Simulation summary

- Ga3CuLa (I-4m2): r²SCAN mean Bader charge (La) 1.46 e, mean Bader charge (Cu) -0.37 e, mean Bader charge (Ga) -0.36 e